compound & space group & case & theory & remark & result & experiment \\
\hline
Cd7S4TeSe2 & Cm & - & hybrid DFT (HSE06) & - & density 5.139 g/cm³; mean distance to the nearest neighbour 2.586 Å; lattice constant a 30.59 Å; lattice constant b 4.282 Å; lattice constant c 6.044 Å; β of the conventional cell 101.4 ° & - \\
SrMgAu₂Ge₂ & P3̄m1, no. 164 & - & DFT (r2SCAN) & - & volume 21.2 Å³ per atom & - \\
K₂ScSbTe₂S₂ & P2/m, no. 10 & - & r2SCAN+rVV10 & doubtful: it includes the strain energy of another functional's geometry & formation energy -1.16 eV per atom & - \\
Pt₃Rh & P6₃/mmc, no. 194 & - & hybrid DFT (HSE06) & - & calculated band gap 0.00 eV & - \\
monoclinic Cu2SiS3 & Cc & - & optB88-vdW & - & volume 17.9 Å³ per atom & - \\
MgY₂SiN₄ & I4̄2m, no. 121 & - & r2SCAN+D3(BJ)-ATM & - & hole mass (harmonic mean over directions) 1.531 m_e & - \\
KClF₂ & R3̄m, no. 166 & - & DFT (PBEsol) & - & elastic constant C11 24.01 GPa; elastic constant C12 12.53 GPa; elastic constant C13 14.73 GPa; elastic constant C33 29.07 GPa; elastic constant C44 -1.00 GPa & - \\
MgPb3SnTe5 & R3m & - & DFT (r2SCAN) & - & density 7.129 g/cm³; mean distance to the nearest neighbour 3.165 Å; lattice constant a 4.511 Å; lattice constant c 55.61 Å; mean distance from the Te site to its 6 nearest neighbours 3.199 Å & - \\
In₂Al₂S₂TeSe & Pm, no. 6 & - & TASK & - & hole mass (harmonic mean over directions) 0.525 m_e & - \\
HfTiNi₃W & R3m, no. 160 & - & SCAN & - & density of states within about 0.4 eV of the Fermi level 1.102 states/eV per atom & - \\
PdAuAgIn & I4̄m2, no. 119 & biaxially strained by -3.6% in the (100) plane & TM & - & volume 16.6 Å³ per atom & - \\
In4PN2Sb & Pm & - & vdW-DF3-opt1 & - & formation energy 0.05 eV per atom & - \\
ZrTi2Se6 & R-3 & +3% biaxial strain in the (0001) plane & GFN1-xTB (tight binding) & doubtful: it relaxed to a cell whose proportions differ from the given one's by over 8% & volume 21.4 Å³ per atom & - \\
Pt₃CuAl₂ & P3m1, no. 156 & in the Ag₃CuAl₂ lattice & DFT (r2SCAN) & - & density of states within about 0.2 eV of the Fermi level 0.483 states/eV per atom & - \\
PbMgS2 & R-3m & - & DFT (PBEsol) & - & lowest optical phonon at the zone centre (negative if imaginary) 84.54 cm⁻¹ & - \\
phenacite-type Ge₃N₄ & - & [11̄00]–[112̄0] shear strain: +2.4% & hybrid DFT (HSE06) & - & calculated band gap 3.75 eV & - \\
CdHgSeTe & Pm, no. 6 & - & Stillinger-Weber (force field) & - & lowest optical phonon at the zone centre (negative if imaginary) 46.76 cm⁻¹ & - \\
Mo₃AlGa₂Sb₃ & Fmm2, no. 42 & - & DFT (PBEsol) & - & volume 16.9 Å³ per atom & - \\
HfSn₄Se₉Te & P3m1, no. 156 & - & PET-MAD-S 1.6 (machine-learned potential) & doubtful: it includes the strain energy of another functional's geometry & formation energy -0.58 eV per atom & - \\
HfZr₂Ti₃Nb₃Pd₃ & Cmm2, no. 35 & - & hybrid DFT (HSE06) & - & formation energy -0.35 eV per atom & - \\
VPt & P4/mmm & +2% biaxial strain in the (001) plane, other dimensions held & WC & without LO-TO splitting & highest zone-center phonon frequency 215 cm⁻¹ & - \\
Nb₂Mo₃ & R3̄m, no. 166 & - & MS1 & - & density of states within about 0.2 eV of the Fermi level 0.540 states/eV per atom & - \\
Ga2S3 & Imm2 & - & PET-OMAD-S (machine-learned potential) & - & shear modulus (Hill average) 20.71 GPa; Young's modulus (Hill average) 50.67 GPa; Poisson's ratio (Hill average) 0.224; longitudinal speed of sound in a polycrystal 3.976 km/s; transverse speed of sound in a polycrystal 2.373 km/s; elastic Debye temperature 282.2 K & - \\
NaAgGa₂S₂Te₂ & C2, no. 5 & - & DFT (PBEsol) & doubtful & static dielectric constant 11.5 & - \\
TiWS₂Te₂ & P6̄m2, no. 187 & - & DFT-LDA & without LO-TO splitting & highest zone-center phonon frequency 368 cm⁻¹ & - \\
SrHg₂In₂ & I4/mmm, no. 139 & - & DFT (r2SCAN) & - & density of states within about 0.2 eV of the Fermi level 0.356 states/eV per atom & - \\
ZnO & P6₃mc, no. 186 & biaxially strained by -1% in the (112̄0) plane & r2SCAN0 & - & calculated smallest direct gap 3.477 eV; energy relative to the unstrained cell 1.462 meV/atom; mean in-plane stress, positive in tension -1.982 GPa & unstrained ZnO (hexagonal, P63mc): band gap = 3.3 eV \\
GaB₃As₂PSb & Cm, no. 8 & - & HSE12s & - & volume 16.2 Å³ per atom & - \\
K₂NaCaF₆ & Fm3̄m, no. 225 & under 6 GPa pressure & r2SCAN+D3(BJ) & - & volume 14.7 Å³ per atom & - \\
Zr₂Ir₂BiSb & P4̄m2, no. 115 & - & DFT (PBEsol) & - & elastic constant C13 111.8 GPa; elastic constant C33 244.3 GPa; elastic constant C44 68.87 GPa; Poisson's ratio (Hill average) 0.310; longitudinal speed of sound in a polycrystal 4.599 km/s; transverse speed of sound in a polycrystal 2.416 km/s & - \\
CuBi₂CrO₆ & C2/m, no. 12 & - & DFT (r2SCAN) & - & density of states within about 0.4 eV of the Fermi level 0.257 states/eV per atom; spin polarisation near the Fermi level 96.16 %; largest spin moment on one atom 1.990 μB & - \\
VPd₂Pt & P4/mmm, no. 123 & biaxially strained by -2.4% in the (100) plane & DFT (r2SCAN) & without LO-TO splitting & highest zone-center phonon frequency 230 cm⁻¹ & - \\